Simulation summary

Formula  Case  Functional  Remark  Lowest segregation energy, referenced to a substitutional site in bulk Rh (negative values favour segregation) [eV]
Ti at the Σ5 (001) twist grain boundary in fcc Rh  solute concentration at the boundary of 1 atom/0.72 nm²  r2SCAN meta-GGA  this method missed its lab check  -0.16